Computed values

crystal	space group	case	functional	remark	result
Al2S2Se	C2/m	sheet, 1 layer	HISS	doubtful	hole effective mass (harmonic mean over directions) 0.403 m_e
CdHg₂Zn₂Se₅	R3m	-	r2SCAN meta-GGA	doubtful: the gap is so narrow that the bands may be inverted	hole effective mass (harmonic mean over directions) 0.106 m_e
HfPt₂S₂Se₄	C2/m	2D sheet, 2 monolayers	HISS+SOC	-	hole effective mass (harmonic mean over directions) 0.562 m_e
scheelite lutetium niobate	I4₁/a	-	r2SCAN meta-GGA	-	hole effective mass (harmonic mean over directions) 2.060 m_e
SbAsP₆	R3	-	DFT-LDA	-	hole effective mass (harmonic mean over directions) 0.354 m_e; isotropic shear modulus μ (Hill approximation) 18.27 GPa; polycrystalline Young's modulus (Hill) 48.24 GPa; stiffness matrix element C11 77.93 GPa; stiffness matrix element C12 39.90 GPa; stiffness matrix element C13 33.68 GPa
Cs₂Rb₂K₄Pd₃PtTe₈	P1	-	SCAN+rVV10	-	hole effective mass (harmonic mean over directions) 0.614 m_e
Sr₄Zn₂SbP₃	Cm	-	AM05	-	hole effective mass (harmonic mean over directions) 0.377 m_e
ZrSn₄S₂Se₈	Cm	-	r²SCAN+D3(BJ)	-	hole effective mass (harmonic mean over directions) 0.372 m_e
K₂LaBiSe₄	P2/m	-	HSE06 hybrid DFT	doubtful	hole effective mass (harmonic mean over directions) 0.809 m_e
Sn2Ge2SeS5	P21	-	rev-vdW-DF2	-	hole effective mass (harmonic mean over directions) 0.800 m_e; enthalpy of mixing ΔH_mix from the P21/c end members SnGeSe₃ and SnGeS₃ 4.988 meV atom⁻¹
In₃Ga₅Se₄S₄	Pm	-	r2SCAN meta-GGA	-	hole effective mass (harmonic mean over directions) 0.372 m_e
CsYMnBr₆	P312	-	DFT-LDA	doubtful	hole effective mass (harmonic mean over directions) 4.106 m_e